Simulation summary

Crystal & Symmetry & Case & Functional & Remark & Surface energy per unit area [J/m²] \\
\hline
(110) Ga$_2$PAs surface & Pca2$_1$, orthorhombic & 9.6 Å film & PBEsol & - & 0.77 \\
(110) Ti$_3$Au$_5$ surface & P4/mmm, tetragonal & 12.0 Å film & AM05 & doubtful: it includes the strain energy of another functional's geometry & 1.74 \\
(10$\bar{1}$0) InSbSe$_2$ surface & R$\bar{3}$m, rhombohedral & 7.2 Å film & LDA & doubtful: it includes the strain energy of another functional's geometry & 0.42 \\
Co3Ga & I4/mmm & (100) surface, 7.2 Å film & PET-OMat-S (machine-learned potential) & - & 2.02 \\
(001) Ti$_6$C$_2$O surface & P4$_2$/mnm, tetragonal & 4.6 Å film & r2SCAN & - & 3.20 \\
(001) TaNb$_2$Si$_6$ surface & C222, orthorhombic & 19.7 Å film & PET-OMat-S (machine-learned potential) & - & 1.84 \\
(010) In$_3$Al$_2$PSb$_4$ surface & Cm, monoclinic & 6.6 Å film & PBEsol & - & 0.53 \\
TaNbWRu & F-43m & (110) surface, 6.7 Å film & r²SCAN+SOC & doubtful: it includes the strain energy of another functional's geometry & 3.04 \\
TiNbSi4 & C2/m & (100) surface, 20.4 Å film & PBEsol & - & 1.76 \\
(110)-oriented monoclinic RuTl$_{2}$Cl$_{2}$Br$_{4}$ surface & C2/m & film 11.3 angstroms in thickness & HSE06 & doubtful: it includes the strain energy of another functional's geometry & 0.04 \\
(001) LiPoO$_2$Br surface & P2$_1$/m, monoclinic & 14.4 Å film & PET-MAD-S 1.6 (machine-learned potential) & - & 0.75 \\
(11$\bar{2}$0) TiPdGe surface & P6$_3$mc, hexagonal & 8.4 Å film & HSE06 & doubtful: it includes the strain energy of another functional's geometry & 1.80 \\